DFT results

K2HfTe3 (P63/mcm, #193); r2SCAN+rVV10; density: 5.05 g/cc; energy relative to the most stable decomposition products: 17 meV per atom; cohesive energy per atom: 3.83 eV atom⁻¹
monoclinic KClO3; r2SCAN+rVV10; enthalpy of formation: -0.9 eV atom⁻¹; vs lab value: formation enthalpy = -397.73 kJ/mol (298.15 K)
K2Li3TlO4 (P-1, #2), temperature: 300; r2SCAN; lattice thermal conductivity along the most conductive direction at 300 K (BTE, r2SCAN): 1.40 W m-1 K-1; Tr(κL)/3 of the isotopically pure material at 300 K (BTE, r2SCAN functional): 1.22 W m-1 K-1; Γ_4ph/Γ_total of heat-carrying phonons at 300 K (r2SCAN, BTE): 18 %; phonon mean-free-path at a normalised accumulated thermal conductivity of 0.5 at 300 K (Peierls–Boltzmann equation, r²SCAN): 11.2 nm
Li2RhBeP2 (P-4m2, #115); r2SCAN; enthalpy of formation: -0.6 eV atom⁻¹